r²SCAN+U+rVV10 predicts that MnTl<sub>2</sub>Br<sub>5</sub> [P3] has a ρ<sub>calc</sub> of 5.12 g/cm^3 and an E<sub>hull</sub> (compound itself excluded from the hull) of 83 meV/atom. r²SCAN predicts that CsIr2P2 [I4/mmm] has a ρ<sub>calc</sub> of 8.56 g/cm^3, an E<sub>hull</sub> (compound itself excluded from the hull) of -123 meV/atom and a N(E<sub>F</sub>) of 0.22 per eV per atom. GGA-PBE gives Al<sub>4</sub>OsLaSi<sub>2</sub> [P4/mmm] a ρ<sub>calc</sub> of 5.51 g/cm^3, an atomization energy per atom of 4.92 eV atom⁻¹ and a N(E<sub>F</sub>) of 0.37 per eV per atom. r²SCAN predicts that Li<sub>3</sub>Sb [Fm-3m] has a ρ<sub>calc</sub> of 3.38 g/cm^3, an E<sub>hull</sub> (compound itself excluded from the hull) of 10 meV/atom and an atomization energy per atom of 2.55 eV atom⁻¹. Experimentally, it has a density of 3.34 g/cm³ (β, X-ray density). GGA-PBE gives Na<sub>2</sub>H<sub>2</sub>O [Pnma] a ρ<sub>calc</sub> of 1.60 g/cm^3, an E<sub>hull</sub> (compound itself excluded from the hull) of 17 meV/atom and an atomization energy per atom of 2.82 eV atom⁻¹. r²SCAN+U predicts that TiMnO<sub>3</sub>-I has a ρ<sub>calc</sub> of 4.59 g/cm^3. When it is measured, the density is 4.55 g/cm³ (hexagonal, 298 K). r²SCAN gives TaKN<sub>2</sub> [P6<sub>3</sub>/mmc] a ρ<sub>calc</sub> of 7.54 g/cm^3, an E<sub>hull</sub> (compound itself excluded from the hull) of 101 meV/atom and an atomization energy per atom of 5.61 eV atom⁻¹. GGA-PBE predicts that Li<sub>5</sub>BO<sub>4</sub> [Pmmn] has a ρ<sub>calc</sub> of 2.22 g/cm^3, an E<sub>hull</sub> (compound itself excluded from the hull) of 50 meV/atom and an atomization energy per atom of 4.76 eV atom⁻¹. r²SCAN+rVV10 gives KCd2BS4 [I-42m] a ρ<sub>calc</sub> of 3.98 g/cm^3, an E<sub>hull</sub> (compound itself excluded from the hull) of 54 meV/atom and an atomization energy per atom of 3.62 eV atom⁻¹. GGA-PBE predicts that TlBa2NbO6 [Fm-3m] has a ρ<sub>calc</sub> of 7.21 g/cm^3, an E<sub>hull</sub> (compound itself excluded from the hull) of 6 meV/atom and an atomization energy per atom of 5.48 eV atom⁻¹. r²SCAN+rVV10 predicts that Ruddlesden-Popper CdCs<sub>2</sub>Cl<sub>4</sub> has a ρ<sub>calc</sub> of 3.74 g/cm^3, an E<sub>hull</sub> (compound itself excluded from the hull) of -2 meV/atom and an atomization energy per atom of 3.17 eV atom⁻¹. GGA-PBE predicts that Ca2FeO3Cl [P4/nmm] has a ρ<sub>calc</sub> of 3.46 g/cm^3, an E<sub>hull</sub> (compound itself excluded from the hull) of 10 meV/atom and an atomization energy per atom of 5.06 eV atom⁻¹. GGA-PBE gives Ir<sub>3</sub>Li<sub>2</sub>B<sub>2</sub> [Pbam] a ρ<sub>calc</sub> of 12.72 g/cm^3, an E<sub>hull</sub> (compound itself excluded from the hull) of 9 meV/atom, an atomization energy per atom of 5.82 eV atom⁻¹ and a N(E<sub>F</sub>) of 0.17 per eV per atom. r²SCAN gives V<sub>2</sub>ThO<sub>6</sub> [C2/m] a ρ<sub>calc</sub> of 6.49 g/cm^3 and an atomization energy per atom of 6.71 eV atom⁻¹. r²SCAN predicts that Ga<sub>2</sub>PtTe<sub>4</sub> [P-3m1] has a ρ<sub>calc</sub> of 6.49 g/cm^3 and an E<sub>hull</sub> (compound itself excluded from the hull) of 15 meV/atom. GGA-PBE gives CaGe<sub>2</sub>F<sub>6</sub> [Pnnm] a ρ<sub>calc</sub> of 2.21 g/cm^3, an E<sub>hull</sub> (compound itself excluded from the hull) of -27 meV/atom and an atomization energy per atom of 4.54 eV atom⁻¹.